1. 3R-WS2, -1.5% (0001) biaxial strain: PBE+D3(BJ) strain component in the direction normal to (0001) 0.754 %
2. α-quartz SiO2, -1.6% (0001) biaxial strain: LDA strain component in the direction normal to (0001) 0.364 %
3. Zn5Hg3S8 (P3m1), +3% (0001) biaxial strain: PBE strain component in the direction normal to (0001) -1.953 %
4. IrMo (R-3m), +1.5% (0001) biaxial strain: PBEsol strain component in the direction normal to (0001) -0.847 %
5. MoTiN2 (P3m1), -3% (0001) biaxial strain: PBE strain component in the direction normal to (0001) 1.511 %
6. PbGe2SnTe5 (P3m1), +1% (0001) biaxial strain: rev-vdW-DF2 strain component in the direction normal to (0001) -1.381 %
7. Tl2As2SnS6 (P-3), -1.2% (0001) biaxial strain: r2SCAN strain component in the direction normal to (0001) 0.989 %
8. CdZnCa4Li2 (R-3m), -1.5% (0001) biaxial strain: PBEsol strain component in the direction normal to (0001) 0.983 %
9. Co3Mn (R-3m), -0.5% (0001) biaxial strain: PBEsol strain component in the direction normal to (0001) 0.317 %
10. Al2Cr3Ta5C6 (P3m1), +3% (0001) biaxial strain: PBE strain component in the direction normal to (0001) -2.361 %
11. Sb16Te3 (R-3m), +1% (0001) biaxial strain: PBE+D3(BJ) strain component in the direction normal to (0001) -1.070 %
12. Ni3CoSi8 (R-3m), -0.5% (0001) biaxial strain: PBE strain component in the direction normal to (0001) 0.335 %